Calculated properties

1. the reaction cyclo[CH(SiI)CHCHCHCH]* → (Cp)* + SiI* on Si-terminated Mo5Si3(110): optB88-vdW//rev-vdW-DF2 (remark: the same calculation in rev-vdW-DF2 missed its lab check; a bond is so stretched that an adsorbate may be little more than its pieces; the barrier may be far too high, as the path may not begin at the reactant's lowest pose) activation energy from the adsorbed reactant 0.58 eV
2. decomposition of surface-bound MoO<sub>2</sub>Br<sub>2</sub> to surface-bound MoO<sub>2</sub>Br and Br on Mo(321) with 5.4 coadsorbed Al atoms per nm², simulation cell of 1.11 nm² in the surface plane: r2SCAN+rVV10//rev-vdW-DF2 (remark: the same calculation in rev-vdW-DF2 missed its lab check on clean surfaces' barriers; it may split as it lands) activation energy from the adsorbed reactant 0.46 eV